| compound | space group | case | functional | remark | calculated band gap [eV] | lab value |
|---|---|---|---|---|---|---|
| PbAl2S4 | I422 | - | rSCAN | - | 2.59 | - |
| AgLiCdSiS4 | I-4 | - | evGW0@r²SCAN | - | 3.28 | - |
| ordered CuTe₀.₅S₀.₅ | Cmc2₁ | - | HSEsol | - | 0.00 | - |
| alpha-Ga2O3 | R-3c | - | HSE06 | - | 4.55 | band gap = 5.1 eV (α, corundum) |
| MgBrI | P6₃mc | at 4 gigapascals | rev-vdW-DF2 | - | 3.22 | - |
| Ti2Ir3CuSi4 | P-4m2 | on the lattice of Zr2Ir3CuSi4 | HSEsol | - | 0.00 | - |
| intermetallic LaYRh₂In₄ | C2/m | at 3 gigapascals | PBEsol | - | 0.00 | - |
| C5FeO5 | C2/c | -1.2% biaxial strain in the (100) plane | HSE06+D3 | - | 4.89 | - |
| Ca2NiN2 | C2/m | - | HISS | doubtful | 0.88 | - |
| PbGeAs2 | P-4m2 | - | HSE06 | - | 0.00 | - |
| auric chloride | P2₁/c | - | RS-DDH | - | 2.57 | - |
| ReMoVSe5Te | Cm | - | LDA | - | 0.67 | - |